| compound | space group | theory | ρ_calc [g/cc] | decomposition energy (negative if stable) [meV per atom] | E_coh [eV per atom] | DOS at the Fermi level [per eV per atom] |
|---|---|---|---|---|---|---|
| orthorhombic copper manganese vanadium selenide CuMnVSe4 | #74 | r2SCAN+rVV10 | 5.79 | 2 | 4.07 | 0.34 |